compound	symmetry	method	result
tetragonal Cr1 O6 Sr2 W1	I4/mmm	r2SCAN+U	volumetric mass density 6.92 g/cm3; formation energy with respect to competing phases 18 meV per atom
Ni3CuZn4	P4/mmm	r2SCAN meta-GGA	volumetric mass density 8.82 g/cm3; Fermi-level density of states 0.32 per eV per atom